Calculated properties

Within MACE-MPA-0 (machine-learned potential), ordered Hf₀.₂₅Zr₀.₇₅O₂ in Pm is found to have an isotropic shear modulus μ (Hill approximation) of 80.14 GPa, a modulus of elasticity (Hill average) of 213.3 GPa, an ω_max(Γ) of the simulation cell of 661.7 cm⁻¹, a mixing enthalpy with respect to Pnma HfO₂ and Pnma ZrO₂ of 0.432 meV/atom, a ν (Hill average) of 0.331 and a longitudinal sound velocity vl (polycrystalline) of 6.425 km s⁻¹.
Within DFT (r2SCAN), a neutral H interstitial in HfMo2 in Fd-3m (24-atom cell) is found to have a maximum change in position of a host atom of 0.057 Å.
Within hybrid DFT (HSE06), a (111)-oriented slab of Mg₃Ga (around 12 angstroms thick, outermost gallium swapped out for indium) is found to have a calculated band gap Eg of 0.00 eV.
Within DD-RSH-CAM, a substitutional F impurity at the O site (F(O)) (site 7 of 8) in LaCuW₂O₈ in P-1 (1 out of 16) is found to have a calculated largest gap near EF of 2.841 eV, a calculated occupied-unoccupied gap of 2.841 eV, a net μ_spin per cell of 1 μB and a maximum spin magnetic moment on a single atom of 0.448 μB.
The (100) surface of Ag2CuPS4 in I-4 (11.1 Å film) was studied in DFT (r2SCAN), where its electron affinity equals 3.95 eV.
AlGaS2I2 in Pc was studied in BEEF-vdW, where its formation energy from the elements equals -0.88 eV/atom.
Within DFT-PBEsol, the (110) surface of YRhPdZn in F-43m (4.5 Å film) is found to have a work function φ of 3.44 eV.
MoPO₅ in P4/n was studied in DFT (LDA), where its maximum spin magnetic moment on a single atom equals 0.657 μB.
TiPtGe₂ in Pmc2₁ was studied in DFT-PBEsol, where its calculated band gap Eg equals 0.00 eV.
A neutral Ba vacancy in Ba3MgLa3Se8 in R-3m (30-atom cell) was studied in DFT (r2SCAN), where its mean radial displacement of the defect's first coordination shell (positive outward) equals 0.088 Å and its maximum change in position of a host atom equals 0.162 Å.
A neutral Ta-on-Ti antisite defect (Ta(Ti)) in TiTaSb in I4/mmm (30-atom host supercell) was studied in DFT-PBEsol, where its near-Fermi-level density of states (DOS, window half-width ≈ 0.4 eV) equals 0.643 states/eV per atom.
Within DFT (r2SCAN), a substitutional Ta impurity at the Zr site (Ta(Zr)) (8-fold site) in Zr₄MnRh₃ in P4/mmm (1 out of 16) is found to have a near-Fermi-level density of states (DOS, window half-width ≈ 0.4 eV) of 0.739 states/eV per atom.
Within hybrid DFT (HSE06), Ba₂ZrTaO₆ in Fm-3m is found to have a near-Fermi-level density of states (DOS, window half-width ≈ 0.4 eV) of 0.177 states/eV per atom, an isotropic shear modulus μ (Hill approximation) of 94.02 GPa, a modulus of elasticity (Hill average) of 240.0 GPa, an ω_max(Γ) of the simulation cell of 765.8 cm⁻¹, a mixing enthalpy with respect to Pm-3m BaTaO₃ and Pm-3m BaZrO₃ of 1.431 meV/atom and a ν (Hill average) of 0.276.
A neutral Sb-site vacancy (V(Sb)) (3-fold site) in Sr₂Mg₂Sb₃ in P-1 (28-atom host supercell, chemical potentials taken from the elemental phases) was studied in DFT-PBEsol, where its formation energy E_f equals 2.71 eV.
Within PBEsol+SOC, the (10-10) face of La₃FeAl₃Si₂ in P-62m (6.1-Å-thick slab) is found to have a calculated band gap Eg of 0.00 eV.
Within DFT-PBEsol, a neutral Si-site vacancy (V(Si)) in MgTl₂SiTe₄ in I-42m (32-atom host supercell, chemical potentials taken from the elemental phases) is found to have a formation energy E_f of 2.41 eV.
Ru₆Pt in C2/m was studied in DFT-PBEsol, where its near-Fermi-level density of states (DOS, window half-width ≈ 0.4 eV) equals 1.011 states/eV per atom.
In experiments on RhP2 (P21/c), the optical gap is 1.0 eV (powder, 298 K, approximate, diffuse reflectance). CoSb2-type rhodium diphosphide was studied in DFT (r2SCAN), where its calculated band gap Eg equals 0.45 eV.
Within hybrid DFT (HSE06), a substitutional Sb impurity at the Cr site (Sb(Cr)) in Nb₆MoCr in I4/mmm (1 out of 4) is found to have an energy of substitution of -1.80 eV.
Within DFT-PBEsol, the neutral Cu self-interstitial (Cuᵢ) in CaCu₂Al in R-3m (32-atom host supercell, chemical potentials taken from the elemental phases) is found to have a formation energy E_f of 0.60 eV.
Within vdW-DF3-opt1, Ag substituting for Pt in Nb2Mn3Pt in R-3m (1 in 4) is found to have a near-Fermi-level density of states (DOS, window half-width ≈ 0.4 eV) of 1.150 states/eV per atom.
Within DFT-PBEsol, PtAu₃ in P-6m2 is found to have a V/N of 16.5 A^3/atom.
A substitutional Lu impurity at the Y site (Lu(Y)) in YTaN₂ in R-3m (1 out of 7) was studied in WC, where its near-Fermi-level density of states (DOS, window half-width ≈ 0.4 eV) equals 0.332 states/eV per atom.
Within DFT (r2SCAN), a neutral Fe-on-Sn antisite in TaMnFeSn in F-43m (32-atom cell) is found to have a mean radial displacement of the defect's first coordination shell (positive outward) of -0.157 Å and a maximum change in position of a host atom of 0.186 Å.
The (100) face of TiNbSi₄ in C2/m (6.8-Å-thick slab) was studied in hybrid DFT (HSE06), where its work function φ equals 4.28 eV.
Within HSE06@PBE, the (100) face of ordered Ga₀.₅Al₀.₅N in Pca2₁ (8.2-Å-thick slab) is found to have a calculated band gap Eg of 3.34 eV.
Within hybrid DFT (HSE06), a sheet of Sb4Se3Te3 is found to have a calculated largest gap near EF of 0.945 eV and a calculated occupied-unoccupied gap of 0.945 eV.
The (10-11) surface of Yb5Si3 in P63/mcm (4.8 Å film) was studied in PET-OMat-S (machine-learned potential), where its specific surface energy equals 1.23 J m-2.
The (010) surface of CaBiO2Cl in P21/m (4.1 Å film) was studied in DFT-PBEsol, where its electron affinity equals 2.96 eV.
VHfTaC₃ in I4mm was studied in PBEsol+DMFT, where its largest lasting magnetic moment of any d shell in the paramagnetic regime equals 0.289 μB, its maximum equal-time d-shell moment equals 1.780 μB and its mass enhancement m*/m equals 1.200.
Within DFT (r2SCAN), the (010) face of Zr₂CoSi in Pmc2₁ (10.6-Å-thick slab) is found to have a near-Fermi-level density of states (DOS, window half-width ≈ 0.2 eV) of 0.959 states/eV per atom.
Within DFT-PBEsol, the (110) face of Fr₂Pd₃Te₄ in Fmmm (6.0-Å-thick slab) is found to have a specific surface energy of 0.51 J m-2.